{"formula": "In3NiPd", "sg": "No. 164", "case": "(11-20) facet, t_film = 8.9 Å", "xc": "DFT-PBEsol", "mean density of states in a window of roughly ±0.2 eV centred on E_F [states/eV per atom]": 0.432}
{"formula": "Au5HfZn4", "sg": "No. 123", "xc": "DFT-r2SCAN", "mean density of states in a window of roughly ±0.2 eV centred on E_F [states/eV per atom]": 0.366}
{"formula": "BaCa8Sr4", "sg": "No. 12", "case": "(110) facet, t_film = 15.5 Å", "xc": "DFT-r2SCAN", "mean density of states in a window of roughly ±0.2 eV centred on E_F [states/eV per atom]": 1.256}
{"formula": "Ga5PdRh4", "sg": "No. 123", "case": "(101) facet, t_film = 11.6 Å", "xc": "DFT-PBEsol", "mean density of states in a window of roughly ±0.2 eV centred on E_F [states/eV per atom]": 0.479}
{"formula": "CaSc4Ga5", "sg": "P4/mmm", "xc": "r2SCAN+D3(BJ)-ATM+SOC", "mean density of states in a window of roughly ±0.2 eV centred on E_F [states/eV per atom]": 0.446}
{"formula": "Ir2Mg2Si", "sg": "No. 127", "case": "(100) facet, t_film = 9.1 Å", "xc": "rev-vdW-DF2", "remark": "doubtful", "mean density of states in a window of roughly ±0.2 eV centred on E_F [states/eV per atom]": 0.493}
{"formula": "Al5Ni", "sg": "No. 123", "case": "(110) facet, t_film = 9.9 Å", "xc": "r2SCAN+rVV10", "mean density of states in a window of roughly ±0.2 eV centred on E_F [states/eV per atom]": 0.388}
{"formula": "Ag2Al2Ba", "sg": "No. 129", "case": "(100) facet, t_film = 6.9 Å", "xc": "DFT-HSE06", "mean density of states in a window of roughly ±0.2 eV centred on E_F [states/eV per atom]": 0.522}
{"formula": "CoIrLa6", "sg": "No. 148", "case": "(10-10) facet, t_film = 7.8 Å", "xc": "optPBE-vdW", "mean density of states in a window of roughly ±0.2 eV centred on E_F [states/eV per atom]": 1.346}
{"formula": "NbRuP", "sg": "Pnma", "case": "(010) surface, 3.7 Å film", "xc": "WC", "mean density of states in a window of roughly ±0.2 eV centred on E_F [states/eV per atom]": 0.952}
{"formula": "Au2BaLaSn2", "sg": "No. 164", "case": "(11-20) facet, t_film = 4.8 Å", "xc": "vdW-DF-C09", "mean density of states in a window of roughly ±0.2 eV centred on E_F [states/eV per atom]": 0.823}
{"formula": "CrGe2", "sg": "No. 62", "case": "(001) facet, t_film = 4.1 Å", "xc": "HSE12", "mean density of states in a window of roughly ±0.2 eV centred on E_F [states/eV per atom]": 0.398, "spin polarization P close to the Fermi level [%]": 3.31, "largest on-site spin moment [Bohr magnetons]": 3.681}
{"formula": "Fe4Pt5", "sg": "No. 139", "case": "(110) facet, t_film = 17.0 Å", "xc": "DFT-r2SCAN", "mean density of states in a window of roughly ±0.2 eV centred on E_F [states/eV per atom]": 0.762, "spin polarization P close to the Fermi level [%]": -51.79, "largest on-site spin moment [Bohr magnetons]": 3.452}
{"formula": "PtSeTe", "sg": "No. 11", "case": "(001) facet, t_film = 13.6 Å", "xc": "DFT-r2SCAN", "remark": "doubtful", "mean density of states in a window of roughly ±0.2 eV centred on E_F [states/eV per atom]": 0.347}
{"formula": "LaIr4B4", "sg": "P42/n", "case": "(001) surface, 7.9 Å film", "xc": "MS0", "mean density of states in a window of roughly ±0.2 eV centred on E_F [states/eV per atom]": 0.386}
{"formula": "N5Ti2Zr3", "sg": "No. 71", "xc": "SOGGA", "mean density of states in a window of roughly ±0.2 eV centred on E_F [states/eV per atom]": 0.364}